Simulation summary

[r2SCAN meta-GGA] interstitial O in amorphous In-Ga-Zn oxide (In:Ga:Zn = 1:3:6), mean over sites (remark: a learned potential made the glass; not checked against measurements; it may sooner change its charge at most sites; a lower hop is often missed): lowest single-hop barrier (charge 0, the O-O bond passes to another pair of O) = 1.01 eV